DFT results

compound, symmetry, system, functional, remark, result
HfSiO4 (hafnium silicate), I4_1/amd, "Ti interstitial defect (Ti_i), minimum-energy geometry along the jump path", HSE06 hybrid DFT, not checked against measurements, "relaxation volume of the defect with charge +2, electron chemical potential at the VBM 11.6 Å³; charge-state +2 relaxation volume, Fermi level pinned to the conduction band edge 19.5 Å³"
monoclinic (P21/c) Hf0.5Zr0.5O2 with Ge on 6.25% of the cation sites and Ti on 6.25% of the cation sites, -, "stress-free, one quasi-random Hf14Zr14Ge2Ti2O64 cell", DFT-LDA, not checked against measurements, theoretical band-gap energy (counting any defect levels) 2.96 eV